Crystal  Space group  Method  Result
tremolite Ca2Mg5Si8O22(OH)2  -  DFT (r2SCAN)  rms displacement at 298 K (Ca, a) 0.087 Å; rms displacement at 298 K (Ca, b) 0.077 Å; rms displacement at 298 K (Ca, c) 0.085 Å; rms displacement at 298 K (Mg, a) 0.076 Å; rms displacement at 298 K (Mg, b) 0.070 Å; rms displacement at 298 K (Mg, c) 0.068 Å
C2H10N2O12S4Zn3  C2/c  r²SCAN+rVV10  rms displacement at 298 K (S, a) 0.124 Å; rms displacement at 298 K (S, b) 0.126 Å; rms displacement at 298 K (S, c) 0.114 Å; rms displacement at 298 K (O, a) 0.158 Å; rms displacement at 298 K (O, b) 0.138 Å; rms displacement at 298 K (O, c) 0.143 Å
Ag2MnAlSe4  I-4  r²SCAN+rVV10  rms displacement at 298 K (Se, c) 0.149 Å; rms displacement at 298 K (Se, perpendicular to c) 0.141 Å
topaz (Al2SiO4F2)  -  DFT (r2SCAN)  rms displacement at 298 K (Al, a) 0.056 Å; rms displacement at 298 K (Al, b) 0.055 Å; rms displacement at 298 K (Al, c) 0.058 Å; rms displacement at 298 K (Si, a) 0.050 Å; rms displacement at 298 K (Si, b) 0.050 Å; rms displacement at 298 K (Si, c) 0.050 Å